- fcc Ir(100) roughened by a two-layer-high mound of about one monolayer of its own atoms, cell cross-section parallel to the surface: 118 Å²: PBEsol + Boltzmann transport (remark: the same calculation in r2SCAN missed its lab check) diffusivity of surface scattering, 1 - p (0 if perfectly specular) 0.898, excess resistivity × film thickness per surface, thick-film limit 6.59 μΩ cm nm
- Pd/Si-terminated Fe2P-type Pd2Si(0001) with one adsorbed N atom per cell, cut with its top layer 1.75 Å above the next (Pd/Si) layer, termination variant 1, 145 Å² surface cell: PBEsol + Boltzmann transport (remark: the same calculation in r2SCAN missed its lab check on pure metals) diffusivity of surface scattering, 1 - p (0 if perfectly specular) 0.522, excess resistivity × film thickness per surface, thick-film limit 27.05 μΩ cm nm, diffuse surface scattering cross section per defect 66.8 Å², Δ(ρd) at 1 defect/nm², relative to the clean surface 34.62 μΩ cm nm
- melt-quenched TiN thin film on CsCl-type OsAl(110), film areal density 43×10¹⁴ cm⁻², averaged over 2 structural models, A = 102 Å²: r2SCAN + Boltzmann transport (remark: this method missed its lab check on pure metals; a learned potential made the layer; the bare face reconstructs in this cell; so thin a layer can crystallize, which makes the result depend on the cell) diffusivity of surface scattering, 1 - p (0 if perfectly specular) 0.604, Δρ·d per surface, thick-film limit, averaged over current directions 6.62 μΩ cm nm, surface-scattering contribution to the resistivity–thickness product per surface, thick-film limit, current along [001] 2.66 μΩ cm nm, surface-scattering contribution to the resistivity–thickness product per surface, thick-film limit, current along [1-10] 10.57 μΩ cm nm
- hcp Ru(11-20) roughened by a compact island of about half a monolayer of its own atoms, 80 Å² surface cell: r2SCAN + Boltzmann transport (remark: this method missed its lab check) diffusivity of surface scattering, 1 - p (0 if perfectly specular) 0.765, Δρ·d per surface, thick-film limit, averaged over current directions 5.89 μΩ cm nm, surface-scattering contribution to the resistivity–thickness product per surface, thick-film limit, current along [0001] 3.46 μΩ cm nm, surface-scattering contribution to the resistivity–thickness product per surface, thick-film limit, current along [1-100] 8.33 μΩ cm nm
- fluorite CoSi2(110) with one adsorbed Cl atom per cell, 120 Å² surface cell: PBEsol + Boltzmann transport (remark: the same calculation in r2SCAN missed its lab check on pure metals; the bare face reconstructs in this cell) diffusivity of surface scattering, 1 - p (0 if perfectly specular) 0.513, Δρ·d per surface, thick-film limit, averaged over current directions 8.71 μΩ cm nm, surface-scattering contribution to the resistivity–thickness product per surface, thick-film limit, current along [1-10] 7.31 μΩ cm nm, surface-scattering contribution to the resistivity–thickness product per surface, thick-film limit, current along [001] 10.12 μΩ cm nm, diffuse surface scattering cross section per defect 25.2 Å², Δ(ρd) at 1 defect/nm², relative to the clean surface 4.28 μΩ cm nm
- thin melt-quenched SiOCH film on fcc Ir(100), film areal density 47×10¹⁴ cm⁻², averaged over 2 structural models, A = 118 Å²: PBEsol + spin-orbit coupling + Boltzmann transport (remark: the same calculation in r2SCAN missed its lab check; a learned potential made the layer) diffusivity of surface scattering, 1 - p (0 if perfectly specular) 0.640, excess resistivity × film thickness per surface, thick-film limit 4.92 μΩ cm nm
- D022 Al3Ti(112) with a flat, clean surface, primitive surface unit cell: LAK + Boltzmann transport (remark: the same calculation in r2SCAN missed its lab check on pure metals) diffusivity of surface scattering, 1 - p (0 if perfectly specular) 0.690, Δρ·d per surface, thick-film limit, averaged over current directions 17.44 μΩ cm nm, surface-scattering contribution to the resistivity–thickness product per surface, thick-film limit, current along [11-1] 18.08 μΩ cm nm, surface-scattering contribution to the resistivity–thickness product per surface, thick-film limit, current along [1-10] 16.74 μΩ cm nm, pre-relaxation diffuseness 1 - p of electron scattering (0 if perfectly specular) 0.671, dρ/d(1/t) per surface in the thick-film limit for specularity parameter p = 0 25.27 μΩ cm nm
- Al-terminated θ-CuAl2(001) with 8.3 O atoms per nm², deposited at random and annealed, mean of 2 realizations, slab cross-section 144 Å²: PBEsol + Boltzmann transport (remark: the same calculation in r2SCAN missed its lab check on pure metals) diffusivity of surface scattering, 1 - p (0 if perfectly specular) 0.700, excess resistivity × film thickness per surface, thick-film limit 13.29 μΩ cm nm